Computed values

HSE06 run on HfPd6Sn [P4/mmm] (remark: doubtful: it includes the strain energy of another functional's geometry) finished: formation enthalpy = -0.88 eV per atom
r2SCAN run on Ti3TaCo4Al4 [Pmm2], +1% biaxial strain in the (001) plane finished: unit-cell parameter a = 3.704 Å, lattice constant b = 3.765 Å, unit cell dimension c = 11.83 Å, density ρ = 6.729 g/cm³, average nearest-neighbor distance ⟨dNN⟩ = 2.623 Å, shortest bond length from Ta to its first coordination sphere = 2.610 Å
vdW-DF3-opt1 run on NbWMn4 [P-3m1] finished: N(E) within ~0.4 eV of EF = 1.374 states/eV per atom
PBEsol+D3(BJ) run on CuSiO3 (copper metasilicate) [Pmma], -2.4% biaxial strain in the (001) plane, other dimensions held (remark: not the ground state) finished: max. atomic spin moment ms = 0.629 Bohr magnetons
SevenNet-l3i5 (machine-learned potential) run on FePtF6 [R-3] finished: elastic stiffness constant C44 = 27.21 GPa, Voigt-Reuss-Hill Poisson ratio ν_VRH = 0.207, polycrystalline longitudinal elastic wave velocity vl = 2.746 km s⁻¹, speed of sound (shear waves, polycrystal) = 1.669 km s⁻¹, elastic-constant Debye temperature TD = 230.6 K
TM run on TaN [P-62m], +1% uniaxial strain along [1-100] finished: computed E_gap = 0.00 eV; vs experiment: unstrained TaN (ε, hexagonal, P-62m): band gap 0 eV (a metal, no gap)
PBEsol run on RbSeO4 [P-1], on the lattice of KSeO4 finished: average nearest-neighbor distance ⟨dNN⟩ = 1.782 Å, ⟨d⟩ from the Rb site to its 6 NNs = 2.791 Å
r2SCAN run on Sc3SiS2 [Immm] finished: N(E) within ~0.2 eV of EF = 0.292 states/eV per atom